Calculated properties

- FeNiP [I-4m2]: r2SCAN magnetic moment 0.0 Bohr magnetons per atom
- MnZn3 [P63/mmc]: r2SCAN magnetic moment 0.9 Bohr magnetons per atom
- Fe2Pd9Au [P4/mmm]: r2SCAN magnetic moment 0.8 Bohr magnetons per atom
- Ba4SrIn [P4/mmm]: r2SCAN magnetic moment 0.0 Bohr magnetons per atom
- Ce4B4At5 [C2/m]: r²SCAN+rVV10 magnetic moment 0.0 Bohr magnetons per atom
- TiCoNi [P-3m1]: r2SCAN magnetic moment 0.4 Bohr magnetons per atom
- HfNb3(PO4)6 [R3]: r2SCAN magnetic moment 0.0 Bohr magnetons per atom
- CuMg(SeO4)2 [P21/c]: r2SCAN magnetic moment 0.0 Bohr magnetons per atom
- Na2BrF8 [C2/m]: r2SCAN magnetic moment 0.1 Bohr magnetons per atom
- Sr4GdBiO8 [P2/m]: r2SCAN magnetic moment 0.0 Bohr magnetons per atom
- NiGe(BO3)2 [R-3]: r²SCAN+U magnetic moment 0.2 Bohr magnetons per atom
- CaLa7Mn8O24 [Pm]: r²SCAN+U magnetic moment 0.8 Bohr magnetons per atom